Simulation summary

compound & case & theory & remark & result \\
\hline
amorphous SiO2 with 4.1 OH per nm² & reaction O-[C3H9Si]* + AlMe3 → O-AlMe2* + [C3H9Si]Me (AlMe3 = trimethylaluminium) at a full inhibitor layer of (dimethylamino)trimethylsilane (bound by SiMe3(NMe2) + H* → SiC3H9* + C2H7N; 2.8 per nm²), less one molecule per cell,, 1.45 nm² cell, gas at 10 Pa & transition-state theory on ωB97M-V//r2SCAN+rVV10 & not checked against measurements; one patch of a glass that a learned potential made; the slab has a lower form; with estimated vibrations & log10 of net reaction events per site per second at 150 °C, disregarding competing reactions -15.5; log10 of net reaction events per site per second at 250 °C, disregarding competing reactions -12.9; log10 of net reaction events per site per second at 350 °C, disregarding competing reactions -11.1 \\
amorphous Al$_{2}$O$_{3}$ film surface with an areal OH density of 7.2/nm² & reaction O-H* + SiMe(NMe2)3 → O-SiMe(NMe2)2* + HNMe2 (SiMe(NMe2)3 = tris(dimethylamino)(methyl)silane), 1.11 nm² cell, gas at 10 Pa & transition-state theory on ωB97M-V//r2SCAN+rVV10 & r2SCAN+rVV10 missed its lab check on sticking probabilities; a higher saddle may lie on the way; one patch of a glass that a learned potential made; the slab has a lower form & log10 of net reaction events per site per second at 150 °C, disregarding competing reactions -1.6; log10 of net reaction events per site per second at 250 °C, disregarding competing reactions -2.4; log10 of net reaction events per site per second at 350 °C, disregarding competing reactions -2.9; log10 of net reaction events per site per second at 450 °C, disregarding competing reactions -3.3 \\
a-Si$_{3}$N$_{4}$ with 4.3 NH$_{2}$/nm² and 4.3 NH/nm² & reaction N-H* + MoCp2H2 → N-MoH(C5H5)2* + H2 (MoCp2H2 = bis(cyclopentadienyl)dihydridomolybdenum), 1.16 nm² cell, gas at 10 Pa & transition-state theory on ωB97M-V//r2SCAN+rVV10 & r2SCAN+rVV10 missed its lab check on sticking probabilities; its edge-sharing tetrahedra may be unusually reactive; one patch of a glass that a learned potential made; the slab has a lower form; with estimated vibrations & log10 of net reaction events per site per second at 150 °C, disregarding competing reactions -25.2; log10 of net reaction events per site per second at 250 °C, disregarding competing reactions -20.7; log10 of net reaction events per site per second at 350 °C, disregarding competing reactions -17.6; log10 of net reaction events per site per second at 450 °C, disregarding competing reactions -15.3 \\
bare Ru(0001) & reaction [C4H9S]* + RuCp2 → C5H5* + [C4H9S]Ru(C5H5) (RuCp2 = bis(cyclopentadienyl)ruthenium) at a full inhibitor layer of butanethiol (bound by BuSH → C4H9S* + ½ H2; 5.7 per nm²), less one molecule per cell,, 1.57 nm² cell, gas at 10 Pa & transition-state theory on r2SCAN+rVV10 & not checked against measurements; from a constrained structure, not a true saddle; includes a rearrangement of the surface; the final products' energy is unknown; the top may be a constrained point on the way into the layer; with estimated vibrations & log10 of net reaction events per site per second at 150 °C, disregarding competing reactions -26.5; log10 of net reaction events per site per second at 250 °C, disregarding competing reactions -21.5; log10 of net reaction events per site per second at 350 °C, disregarding competing reactions -18.1 \\